Task: estimate the r²SCAN+SOC result for ZrNb3Ta2Au4 (Amm2) (remark: doubtful: it includes the strain energy of another functional's geometry).
Answer: mixing energy relative to Nb2TaAu2 and Zr2TaAu2 in the I4/mmm structure -0.430 meV/atom